When brittle cleavage along a (0001) sheet of Ca solutes occupying Co lattice sites in hexagonal Co in #194 (4.78 Ca per nm² or 1 per 4 primitive cells of the plane, neutral cell, cut between atomic planes 1.98 Å apart) is calculated with RPBE on rescaled PBEsol geometries (remark: not checked against measurements), the Griffith work of fracture after relaxation (both fracture surfaces together) is 1.104 J m-2.

When the sulfur–vacancy pair moving on the oxygen sublattice in periclase (MgO) (path: the lowest for long-range travel, charge +2) is calculated with HSE06 (remark: not checked against measurements), the lowest principal value of the migration dipole tensor, P_saddle − ⟨P_ground⟩ with the ground state averaged over its orientations (positive when it dilates the lattice) is -2.1 eV, the intermediate principal value of the saddle-point elastic dipole tensor relative to the orientation-averaged ground state (positive = expansive) is 5.8 eV and the maximum eigenvalue of the elastic dipole difference P_saddle − ⟨P_gs⟩, with ⟨ ⟩ the average over orientations (positive = expansive) is 16.3 eV.